Computed values

* vapor-phase conversion of Mo(CH₃)Cl₄ and Al(CH₃)₃ into Mo(CH₃)₂Cl₃ and Al(CH₃)₂Cl by exchange of ligands: transition-state theory with Eckart tunneling on ωB97M-V//ωB97X-D3(BJ) (remark: not checked against measurements; in ωB97M-V at 300 °C it's limited by collisions, so only an upper bound; overstated, as the saddle lies below the reactants) common logarithm of the high-pressure limiting rate coefficient in cm³ molecule⁻¹ s⁻¹ at 100 °C -9.5, common logarithm of the high-pressure limiting rate coefficient in cm³ molecule⁻¹ s⁻¹ at 200 °C -9.5, common logarithm of the high-pressure limiting rate coefficient in cm³ molecule⁻¹ s⁻¹ at 300 °C -9.6, common logarithm of the high-pressure limiting rate coefficient in cm³ molecule⁻¹ s⁻¹ at 400 °C -10.1
* the first intermediate in the aqueous cleavage of the Ge-N bond of GeF3-NH2 (a cluster model of the oxidised surface of a nitride of Ge) by HF2⁻, 3 further explicit waters, etchant at 1 mol/L, associative path; at this point: adduct: B3LYP-D4/C-PCM Ge–N(leaving group) distance 1.827 angstrom, d(Ge–O) of the new bond 1.868 angstrom, ∠(new ligand–central atom–leaving group) 118 °
* HCHO* dissociation to CH₂* + O* on CO/Mo(110) with 12.5 CO species/nm², 1.12 nm² cell: optB88-vdW//rev-vdW-DF2 (remark: not checked against measurements) reaction energy relative to isolated adsorbed species, without coadsorbate interactions -1.12 eV
* zinc-blende gallium arsenide (space group F4̄3m), gallium–vacancy complex (Ga(As)–V(As)), charge -1, atom: Ga with 4 Ga at 2.34 to 2.42 Å, part of the defect: r²SCAN ground-state q_Bader(Ga) -0.05 e, defect-induced change in the Bader charge on gallium -0.72 e
* Gd/F co-substituted tetragonal HfO₂ of space group P42/nmc, with Gd on 12.5% of cation sites and F on 6.25% of anion sites, stress-free, one quasi-random Hf28Gd4O60F4 cell: r²SCAN+rVV10 (remark: the tetragonal cell is distorted, and is tetragonal only on average) effective coordination number (ECN) of F 3.0, mean interatomic distance from F to its bonded neighbors 2.237 angstrom
* reaction H2O2* → 2 OH* on Ir(111) precovered with 1.9 (MeCp) per nm², 1.61 nm² cell: optB88-vdW//rev-vdW-DF2 (remark: the same calculation in rev-vdW-DF2 missed its lab check on clean surfaces' barriers; no saddle was found on the path) Ea along the proposed path (from the adsorbed reactant) 0.00 eV, peak energy of the proposed pathway relative to the adsorbed products at infinite separation 2.55 eV
* the reaction SiH4* → SiH3* + H* on Ni-terminated δ-Ni2Si(100) (axes b < a < c) precovered with 2.9 PF3 per nm², 1.05 nm² cell: rev-vdW-DF2 (remark: this method missed its lab check on clean surfaces' barriers; the layer rearranges into a higher form than its reference, and a lower one may exist) reverse reaction barrier with respect to separately adsorbed products 0.28 eV
* Ru(0001), with a quarter layer of O in hcp hollows (2×2), band of the symmetric N-C stretch of CH3 bonded to N (4 modes per cell) at the reacting site after the step Ti(NMe2)4 → Ti(NMe2)3* + NMe2*, 1.0 nm² cell: rev-vdW-DF2 (remark: such values missed their lab check in r2SCAN+rVV10; the product may have lower forms) intensity-weighted mean harmonic frequency 940 cm-1